First-principles data

Within rev-vdW-DF2, CH3NC(CH3)NCH adsorbed on Ru(10-11) is found to have a q_ads (Bader) of -0.67 e, a Δφ on adsorption at 0.93 nm² per adsorbate of -1.40 eV and a highest harmonic vibrational frequency of the adsorbate of 3069 cm⁻¹.
the argon–molybdenum neutral-atom pair in isolation (state: lowest found, energy reference: free atoms) was studied in scalar-relativistic MP2 (remark: not checked against measurements), where its interaction energy at a separation of 2.4 Å equals 0.811 eV, its interaction energy at a separation of 2.6 Å equals 0.432 eV, its interaction energy at a separation of 2.8 Å equals 0.233 eV, its interaction energy at a separation of 3 Å equals 0.122 eV, its interaction energy at a separation of 3.25 Å equals 0.047 eV and its interaction energy at a separation of 3.5 Å equals 0.009 eV.
H_O in a-InZnO (In:Zn = 1:5) (mean over 7 sites with 4 Zn around the site, Fermi level at the conduction band minimum, against ½O2 and ½H2) was studied in DFT-HSE06 (remark: a learned potential made the glass; not checked against measurements; some of its traps are shallow in r2SCAN, and may ionise in a larger cell), where its formation energy in charge state -1 equals 4.73 eV.
Within DFT-r2SCAN, a hydrogen interstitial in InP (indium(III) phosphide) (charge +1, C3v symmetry, local vibrational mode: the 3rd highest of 4 found about its light atoms, 2-fold degenerate, in a phonon gap) (remark: its lab check passed, but had no case like this; further local modes may be missing; less sure, as it changed much in a smaller cell) is found to have a ν_harm of 282 cm⁻¹.
a single H2O inserted as an intact molecule or an OH pair into an a-InGaZnO4 model cooled at 270 K/ps (charge 0, as two hydroxyls, with O bonded to Ga at 1.91 Å, In at 2.22 Å, Zn at 2.35 Å, and O bonded to Zn at 2.00 Å, Zn at 2.06 Å, In at 2.25 Å) was studied in DFT-r2SCAN (remark: a learned potential made the glass), where its highest local vibrational mode frequency of the defect (harmonic, frozen host) equals 3528 cm⁻¹ and its avg. Bader charge per atom of that O equals -1.27 e.
Paired Al and Zr vacancies in Al3Zr (zirconium trialuminide) [No. 221] was studied in RPBE + transition-state theory with r2SCAN vibrations (remark: the same calculation in r2SCAN missed its lab check on diffusion in compounds; a lower path may exist), where its log₁₀ of the defect's own diffusivity (cm²/s, not multiplied by defect concentration) at 300 °C equals -20.1.
The band of the bend of OH bonded to Si (the highest in wavenumber of 3 such; one mode per cell) at the reacting site after the step O-H* + Si(nPr)(OMe)3 → O-Si(nPr)(OMe)2* + MeOH on alpha-cristobalite SiO2 (101) surface carrying 4.9 × 10¹⁴ single silanols/cm² (supercell cross-section 1.6 nm²) was studied in r2SCAN+rVV10 (remark: not checked against measurements; the product may have lower forms), where its IIR per cell (E ⊥ surface) equals 7.4 km/mol.
Within a mean-field microkinetic model on RPBE//rev-vdW-DF2 (worse than guessing on published processes), thermal-mode ALD Ir on Ir(211) (precursor: Ir(2,4-pentanedionate)(CO)2, co-reactant: H2O) (doses: 10 Pa for 2 s then 100 Pa for 10 s, with 5 s purges, acac: acetylacetonate) (remark: this model missed its lab check; every site acts as a step edge in the model; the precursor already loosens a ligand as it lands; the model has no sink for the precursor's carbon, so any that stays limits growth; self-limited growth) is found to have a net Ir growth per cycle at 300 °C of 4.9 atoms/nm² and a net Ir growth per cycle at 400 °C of 5.6 atoms/nm².